First-principles data

r²SCAN+rVV10 predicts that triclinic As₃Fe₂P₅Si₈ (P1) has an onset of the high-absorption region (α ≥ 10/μm) of 2.038 eV, a reflectance at 589 nm of 44.91 %, a 589 nm refractive index of 4.987, a k at 589 nm of 0.602, a 193 nm refractive index of 1.586 and a k at 193 nm of 3.135.
r²SCAN+D3(BJ) predicts that monoclinic Al₃GaS₂SeTe (Cm) has an onset of the high-absorption region (α ≥ 10/μm) of 2.983 eV, a reflectance at 589 nm of 23.54 %, a 589 nm refractive index of 2.884, a k at 589 nm of 0.027, a 193 nm refractive index of 2.094 and a k at 193 nm of 2.441.
DFT (PBEsol) gives 2H-AlN an onset of the high-absorption region (α ≥ 10/μm) of 5.478 eV, a reflectance at 589 nm of 14.41 %, a 589 nm refractive index of 2.224, a k at 589 nm of 0.000, a 193 nm refractive index of 3.221 and a k at 193 nm of 0.986. Experiment gives it a refractive index of 2.15 (infrared).
DFT (r2SCAN) gives monoclinic FeO₄Ta (C2/m) an onset of the high-absorption region (α ≥ 10/μm) of 2.812 eV, a reflectance at 589 nm of 17.98 %, a 589 nm refractive index of 2.473, a k at 589 nm of 0.000, a 193 nm refractive index of 2.158 and a k at 193 nm of 1.152.